Simulation summary

Q: What does BEEF-vdW give for IrMoTaTi in F-43m?
A: The density of states within about 0.2 eV of the Fermi level is 0.311 states/eV per atom and the mean Fermi velocity is 4.680 10⁵ m/s.

Task: estimate the HSE06 result for NiCo2Rh(11-20) surface in P3m1 (7.7-Å-thick slab).
Answer: density of states within about 0.2 eV of the Fermi level 0.217 states/eV per atom, spin polarisation near the Fermi level 28.26 % and largest spin moment on one atom 2.220 μB